Calculated properties

(100)-oriented Ba$_2$O surface (space group P4/nmm, #129), 7.6 Å thick by MS-PBEl -> density of states within about 0.2 eV of the Fermi level 1.041 states/eV per atom
PtRu$_2$W (space group P4/mmm, #123), neutral Pt vacancy defect ($\mathrm{v_{Pt}}$), periodic cell with 32 atoms by r²SCAN -> mean outward shift of the defect site's first shell of neighbours -0.048 Å, largest shift of a host atom 0.074 Å
L12 Cu$_3$Pd (space group Pm-3m, #221), Ru dopant on a Pd site ($\mathrm{Ru_{Pd}}$), 1 out of 8 by PET-OMat-S (machine-learned potential) -> substitution energy 1.66 eV
CuRuY (space group C2/m, #12) by GGA-PBEsol -> density of states within about 0.4 eV of the Fermi level 0.668 states/eV per atom
C$_3$Hf$_4$N$_3$Zr$_2$ (space group Pmm2, #25), neutral Hf vacancy defect ($\mathrm{v_{Hf}}$) (site 1 of 4), periodic cell with 24 atoms by HSE -> density of states within about 0.4 eV of the Fermi level 0.117 states/eV per atom
orthorhombic perovskite AlO$_3$Sc, Mo dopant on an Al site ($\mathrm{Mo_{Al}}$), 1 out of 8 by r²SCAN (remark: doubtful: two programs disagree under PBEsol) -> largest spin moment on one atom 1.734 μB
(110)-oriented CrPt$_5$ surface (space group P4/mmm, #123), 7.7 Å thick by HSE -> theoretical band gap 0.00 eV
ScTlTe2 (space group R-3m), Sb substituting for Te, 1 in 14 by HSE -> theoretical widest gap near the Fermi level 0.364 eV, theoretical gap between filled and empty levels 0.000 eV
(10-11)-oriented ilmenite-type Cl$_3$MnNa surface, 5.4 Å thick by HSE12s -> magnetic moment 1.00 μB per atom
S$_4$SnV (space group P2/c, #13), neutral S vacancy defect ($\mathrm{Va_{S}}$) (next to 2 Sn and 1 V), periodic cell with 24 atoms by r²SCAN -> density of states within about 0.4 eV of the Fermi level 0.234 states/eV per atom, spin polarisation near the Fermi level 93.18 %, net spin moment of the cell 6 μB, largest spin moment on one atom 1.629 μB
HgPbSSe (space group P3m1, #156) by PET-MAD-S 1.6 (machine-learned potential) -> elastic constant C44 9.53 GPa, Poisson's ratio (Hill average) 0.370
Li2PbF6 (space group R3), Ni substituting for Li (site 1 of 2), 1 in 8 by GGA-PBEsol (remark: doubtful) -> substitution energy 3.60 eV
BGaP$_2$ (space group Cmmm, #65) by PET-MAD-S 1.6 (machine-learned potential) -> formation energy -0.24 eV per atom
CrFe$_5$Pd$_2$ (space group I4/mmm, #139) by r²SCAN (remark: doubtful) -> density of states within about 0.4 eV of the Fermi level 0.801 states/eV per atom, spin polarisation near the Fermi level -52.75 %, largest spin moment on one atom 3.220 μB
BaAl2Sn2 (space group I4/mmm), neutral Sn-on-Al antisite, 25-atom cell, from the pure elements by r²SCAN (remark: doubtful: it includes the strain energy of another functional's geometry) -> formation energy 0.55 eV
ordered Ba$_{0.5}$Ca$_{0.5}$ZnSn (space group Imm2, #44) by GGA-PBEsol (remark: doubtful: the cell and its end members may not have kept one structure) -> energy of mixing from BaZnSn and CaZnSn in the P63/mmc structure 29.34 meV/atom
BaCo2Ga5 (space group Immm), (010) surface, 17.2 Å film by PET-OMat-S (machine-learned potential) -> surface energy 0.79 J/m²
ordered Sr$_2$Si$_{0.5}$Ge$_{0.5}$O$_4$ (space group F222, #22) by HSE -> volume 15.7 Å³ per atom
Nb3Ni2 (space group I4/mmm), (110) surface, 4.5 Å film by r²SCAN -> density of states within about 0.2 eV of the Fermi level 1.153 states/eV per atom
ordered In$_{0.75}$Ga$_{0.25}$Se$_{0.75}$S$_{0.25}$, Zn dopant on a Ga site ($\mathrm{Zn_{Ga}}$) in a sheet, 1 out of 4 by HISS (remark: doubtful) -> electron affinity 5.52 eV
(001)-oriented GeScZr surface (space group P4/nmm, #129), 7.5 Å thick by r2SCAN+rVV10 -> work function 3.10 eV
Rh2AgSn4 (space group R-3m), (10-11) surface, 10.9 Å film by GGA-PBEsol -> surface energy 0.97 J/m²
RhW (space group P4/mmm, #123) by DFT-LDA -> density of states within about 0.2 eV of the Fermi level 0.505 states/eV per atom, mean Fermi velocity 7.143 10⁵ m/s
(11-20)-oriented Ba$_2$Ga$_2$SrZn$_2$ surface (space group R-3m, #166), 11.2 Å thick by r²SCAN -> work function 2.71 eV